DFT results

According to r2SCAN+rVV10, a C atom (in C6H10; bonded to 3 H and C; one of 2 alike) of reacted 3-hexyne (inserted into a surface Si-O bond) on dehydrated amorphous SiO₂ with strained, exposed Si sites and 1.4 free OH/nm² (0.69 nm⁻² coverage) (remark: one small patch, and a learned potential made the glass; the surface is metastable, as it has a lower form; other products may be lower) has a bond length C-H of 1.09 Å, a bond length C-C of 1.53 Å and a height above the adsorbate-free surface's top heavy atom of 0.6 Å.